Simulation summary

compound & space group & functional & K$_{0}$ [GPa] \\
\hline
Ge$_{2}$S$_{3}$SnTe & Cm & PET-OMAD-S (machine-learned potential) & 35 \\
RuSc$_{4}$ & I4/m & DFT-PBEsol & 70 \\
CdCuGaTe$_{3}$ & Cm & MACE-MPA-0 (machine-learned potential) & 42 \\
CsF$_{7}$LaLu & Amm2 & SevenNet-0 (machine-learned potential) & 52 \\